First-principles data

* NH<sub>2</sub> adsorbed on the Mo(321) surface at an ethylbenzene precoverage of 1.2 nm⁻², 1.67 nm² cell, PhEt: ethylbenzene: rev-vdW-DF2 shortest N-Mo distance (adsorbate N, surface Mo) 2.15 Å, longest intra-adsorbate N-H bond length 1.03 Å
* Al<sub>2</sub>Se<sub>3</sub> bilayer (α-In<sub>2</sub>Se<sub>3</sub> type) with the upper layer fourfold side up on the lower layer fourfold side down, sliding from AbBcA BaCcB to AbBcA CbAaC, bottom-up stacking notation, uppercase anions: optB86b-vdW (remark: not checked against measurements) lattice parameter fixed to that of the isolated monolayer 3.761 Å, change in the electrostatic potential step (top vacuum minus bottom vacuum) -48.7 mV, switchable P_2D (half the absolute change in vertical dipole per area) 0.216 pC/m, 2D elastic stiffness c<sub>11</sub> (single layer) 99.7 N/m, 2D elastic stiffness c<sub>12</sub> (single layer) 30.5 N/m
* the aqueous equilibrium [La(NO3)(H2O)7]²⁺ ⇌ [La(NO3)(OH)(H2O)6]⁺ + H⁺, ligand, in any protonation state: nitrate: r2SCAN-D4/SMD//B3LYP-D4 with 12 explicit outer waters (remark: the same calculation in ωB97M-V/SMD missed its lab check; the method's mean absolute error on like measurements is 2.6 log units) acid dissociation constant (pKa) at 25 °C 8.5
* monoclinic HfO2 (P21/c), S on O's site next to Ti on Hf's site, charge -1, spin 1/2, on the O site with 3 Hf at a mean 2.08 Å, about C1 symmetry, nucleus: Ti with 5 O at 1.91 to 2.20 Å and 1 S at 2.31 Å, part of the defect and with the most spin: r2SCAN on HSE06 geometries net unpaired spin inside the atomic Voronoi polyhedron 0.862 electrons